bare Cu(111), tricarbonyl(trimethylenemethane)ruthenium adsorbed on a full inhibitor layer of benzenethiol (bound by PhSH → C6H5S* + ½ H2; 5.4 per nm²), less one molecule per cell,, 1.48 nm² cell
functional: r²SCAN+rVV10
nearest-neighbour distance from the molecule's C to inhibitor H: 2.61 Å
vertical position of the precursor's Ru atom relative to the topmost non-hydrogen atom of the unperturbed layer, positive above: 3.6 Å
Bader net charge of the adsorbate: -0.01 e

amorphous SiO2 with a methylated surface, used as a model of SiOCH, having 2.8 Si-CH3 and 1.4 OH per square nanometer, bis(cyclopentadienyl)cobalt adsorbed on a full inhibitor layer of acetic acid (bound by AcOH + OH* → C2H3O2* + H2O; 0.7 per nm²), A = 1.45 nm² per cell
functional: r²SCAN+rVV10
remark: one patch of a glass that a learned potential made; the slab may have a lower form
nearest-neighbour distance from the molecule's C to inhibitor H: 2.64 Å
vertical position of the precursor's Co atom relative to the topmost non-hydrogen atom of the unperturbed layer, positive above: 1.5 Å
Bader net charge of the adsorbate: 0.02 e